First-principles data

Task: estimate the HSE06 result for orthorhombic NaBeN (Cmce, No. 64).
Answer: calculated minimum direct band gap 2.47 eV and calculated band gap with SOC 2.39 eV

Q: What does HSE06 give for monoclinic CaGd2B10O19 (C2, No. 5)?
A: The calculated minimum direct band gap is 7.32 eV.

Task: estimate the HSE06 result for monoclinic KDy(CO3)2 (C2/c, No. 15) (remark: 4f levels left out).
Answer: calculated minimum direct band gap 6.24 eV

Task: estimate the HSE06 result for monoclinic TlNiAu2O6 (C2/c, No. 15).
Answer: calculated minimum direct band gap 1.86 eV and calculated band gap with SOC 1.56 eV

Task: estimate the r2SCAN result for monoclinic Ba2CeThO6 (P2_1/c, No. 14).
Answer: calculated minimum direct band gap 2.40 eV and calculated band gap with SOC 2.05 eV

Q: What does HSE06 give for C4H16Cl4CuN6 (C2/c)?
A: The calculated minimum direct band gap is 2.98 eV.

Q: What does HSE06 give for triclinic NaScSn2F8 (P-1, No. 2)?
A: The calculated minimum direct band gap is 5.41 eV, the calculated band gap with SOC is 5.20 eV and the calculated minimum direct band gap with spin-orbit coupling is 5.39 eV.

Task: estimate the HSE06 result for tetragonal FrAuPo2 (P4/mbm, No. 127).
Answer: calculated minimum direct band gap 1.39 eV, calculated band gap with SOC 0.18 eV and calculated minimum direct band gap with spin-orbit coupling 0.93 eV

Q: What does HSE06 give for orthorhombic Sr3SiCl2 (Immm, No. 71)?
A: The calculated minimum direct band gap is 0.55 eV, the calculated band gap with SOC is 0.41 eV and the calculated minimum direct band gap with spin-orbit coupling is 0.55 eV.

Q: What does r2SCAN+rVV10 give for monoclinic Ba2PbUS6 (C2/m, No. 12)?
A: The calculated minimum direct band gap is 0.77 eV and the calculated band gap with SOC is 0.55 eV.

Q: What does GW (G0W0@r2SCAN) give for monoclinic In3GaN4 (Cm, No. 8)?
A: The calculated minimum direct band gap is 0.83 eV, the QP renormalization factor Z_VBM is 0.69, the renormalisation factor Z at the conduction-band minimum is 0.73, the calculated band gap with SOC is 0.83 eV and the calculated minimum direct band gap with spin-orbit coupling is 0.83 eV.

Task: estimate the HSE06 result for orthorhombic caesium metaphosphate (Pnma, No. 62).
Answer: calculated minimum direct band gap 6.70 eV and calculated band gap with SOC 6.65 eV

Task: estimate the HSE06 result for triclinic C14H15ClN2O (P-1, No. 2).
Answer: calculated minimum direct band gap 2.89 eV and calculated band gap with SOC 2.86 eV

Task: estimate the r2SCAN result for hexagonal Gd3WO6(BO3) (P6_3, No. 173).
Answer: calculated minimum direct band gap 3.75 eV and calculated band gap with SOC 3.65 eV

Task: estimate the HSE06 result for CsBeVO4 (Pnma).
Answer: calculated minimum direct band gap 4.84 eV and calculated band gap with SOC 4.84 eV

Q: What does GW (G0W0@r2SCAN) give for rhombohedral MgMn(CO3)2 (R-3, No. 148)?
A: The calculated minimum direct band gap is 7.05 eV, the calculated band gap with SOC is 6.99 eV, the QP renormalization factor Z_VBM is 0.77 and the renormalisation factor Z at the conduction-band minimum is 0.80.

Task: estimate the HSE06 result for orthorhombic BaCoCm2O5 (Immm, No. 71).
Answer: calculated minimum direct band gap 3.07 eV and calculated band gap with SOC 2.98 eV

Task: estimate the HSE06 result for C12H24Al2F12N24Zn3 (R-3).
Answer: calculated minimum direct band gap 5.62 eV and calculated band gap with SOC 5.60 eV

Task: estimate the GW (G0W0@r2SCAN) result for chalcopyrite silver gallium ditelluride.
Answer: calculated minimum direct band gap 1.41 eV, QP renormalization factor Z_VBM 0.76, renormalisation factor Z at the conduction-band minimum 0.78, calculated band gap with SOC 1.24 eV and calculated minimum direct band gap with spin-orbit coupling 1.24 eV
Measurements on AgGaTe2 (I-42d) find a band gap of 1.32 eV (chalcopyrite, 300 K) and a band gap of 1.32 eV (chalcopyrite, direct).

Task: estimate the HSE06 result for triclinic C26H22Bi2Br6S4 (P-1, No. 2).
Answer: calculated minimum direct band gap 2.76 eV, calculated band gap with SOC 2.05 eV and calculated minimum direct band gap with spin-orbit coupling 2.07 eV

Task: estimate the HSE06 result for orthorhombic TlPbI2Br (Cmcm, No. 63).
Answer: calculated minimum direct band gap 3.03 eV, calculated band gap with SOC 2.12 eV and calculated minimum direct band gap with spin-orbit coupling 2.12 eV

Task: estimate the r2SCAN+rVV10 result for tetragonal K5CoO2Se (P4/mmm, No. 123).
Answer: calculated minimum direct band gap 0.78 eV

Q: What does HSE06 give for orthorhombic GeVTe4 (Cmc2_1, No. 36)?
A: The calculated minimum direct band gap is 0.70 eV and the calculated band gap with SOC is 0.60 eV.

Task: estimate the HSE06 result for monoclinic RbTl2In3Br6 (C2/m, No. 12).
Answer: calculated minimum direct band gap 2.54 eV, calculated band gap with SOC 2.40 eV and calculated minimum direct band gap with spin-orbit coupling 2.43 eV